Formula & Space group & Theory & Remark & Result \\
\hline
MgCdH2O2F2 & Pm & r2SCAN & doubtful & hole conductivity effective mass (directional harmonic mean) 1.934 m_e \\
BeRbK$_{3}$As$_{2}$ & R3m & r2SCAN+D3(BJ) & doubtful & hole conductivity effective mass (directional harmonic mean) 2.603 m_e \\
AgCaSCl & R3m & optPBE-vdW & doubtful & hole conductivity effective mass (directional harmonic mean) 0.897 m_e \\
AlIn$_{2}$Sc$_{2}$N$_{5}$ & R$\bar{3}$m & revTPSS & - & hole conductivity effective mass (directional harmonic mean) 0.624 m_e \\
ordered Mg$_{0.5}$Cd$_{0.5}$O & R3m & MVS & doubtful & hole conductivity effective mass (directional harmonic mean) 0.898 m_e \\
titanium orthosilicate & Pmc2$_{1}$ & PBEsol & - & hole conductivity effective mass (directional harmonic mean) 2.796 m_e; Voigt–Reuss–Hill shear modulus 40.33 GPa; polycrystalline Young's modulus (Hill) 81.74 GPa; Poisson's ratio ν$_{H}$ in the Hill approximation 0.013; aggregate compressional wave velocity V$_{P}$ 5.391 km s⁻¹ \\
Na$_{3}$Fr$_{2}$I$_{2}$Br$_{3}$ & C2/m & PBEsol & doubtful & hole conductivity effective mass (directional harmonic mean) 1.332 m_e \\
PbKCsF$_{6}$ & P3m1 & r2SCAN & doubtful & hole conductivity effective mass (directional harmonic mean) 5.463 m_e \\
monoclinic MgCu$_2$SiTe$_3$Se & Cm & MS0 & - & hole conductivity effective mass (directional harmonic mean) 0.308 m_e \\
TlIrZrMg & F$\bar{4}$3m & PBEsol & - & hole conductivity effective mass (directional harmonic mean) 0.495 m_e; Voigt–Reuss–Hill shear modulus 34.78 GPa; polycrystalline Young's modulus (Hill) 96.25 GPa; elastic constant C$_{11}$ 149.6 GPa; elastic constant C$_{12}$ 132.4 GPa \\
Li$_{2}$KBP$_{2}$ & I4/mmm & TASK & - & hole conductivity effective mass (directional harmonic mean) 0.549 m_e \\
GaAgI$_{4}$ & I$\bar{4}$ & r2SCAN & doubtful & hole conductivity effective mass (directional harmonic mean) 1.027 m_e \\
Zr$_{2}$TiS$_{6}$ & C2/m & vdW-DF2 & - & hole conductivity effective mass (directional harmonic mean) 0.847 m_e \\
VLi$_{3}$Te$_{4}$ & P$\bar{4}$3m & LAK & - & hole conductivity effective mass (directional harmonic mean) 1.139 m_e \\
MgCd$_{3}$Se$_{2}$Te$_{2}$ & P3m1 & PBEsol & - & hole conductivity effective mass (directional harmonic mean) 0.239 m_e; Voigt–Reuss–Hill shear modulus 13.15 GPa; polycrystalline Young's modulus (Hill) 35.89 GPa; elastic constant C$_{11}$ 62.91 GPa; elastic constant C$_{12}$ 36.74 GPa \\
potassium iododichloride & P6$_{3}$/mmc & SCAN+rVV10 & - & hole conductivity effective mass (directional harmonic mean) 1.714 m_e \\
BiLi$_{2}$SbTe$_{4}$ & P2/m & TASK & - & hole conductivity effective mass (directional harmonic mean) 0.775 m_e \\
SnCu$_{2}$SiO$_{6}$ & Pmm2 & v2-sregTM & not the ground state & hole conductivity effective mass (directional harmonic mean) 1.801 m_e; largest atomic spin magnetic moment 0.666 μB \\
Cd$_{3}$MgSe$_{2}$S$_{2}$ & Cmm2 & LMBJ & - & hole conductivity effective mass (directional harmonic mean) 0.598 m_e \\
In$_{6}$CdSr$_{3}$O$_{12}$Te & R3m & r2SCAN & doubtful & hole conductivity effective mass (directional harmonic mean) 8.143 m_e \\
Al$_{2}$Ag$_{2}$STe$_{3}$ & C2 & TASK & - & hole conductivity effective mass (directional harmonic mean) 0.425 m_e \\
BaB2SiSe6 & P1 & PBEsol & doubtful & hole conductivity effective mass (directional harmonic mean) 0.539 m_e \\
LaSbAs$_{2}$O$_{8}$ & I$\bar{4}$ & mBJ & - & hole conductivity effective mass (directional harmonic mean) 1.201 m_e \\
RbClF$_{6}$ & R$\bar{3}$m & TM & - & hole conductivity effective mass (directional harmonic mean) 3.980 m_e \\